{"formula": "CsCl-type CoSi", "sg": "Pm-3m", "case": "at 1.5 GPa", "xc": "WC", "magnetic moment [Bohr magnetons per atom]": 0.2}